Simulation summary

Within r2SCAN, the (110) surface of β-cristobalite SiO2 [I-42d] (8.8 Å film) is found to have an average nearest-neighbor distance ⟨d_NN⟩ of 1.583 angstrom, a height difference between the highest and lowest nuclei in the film of 8.083 angstrom and a shortest interatomic distance of 1.513 angstrom.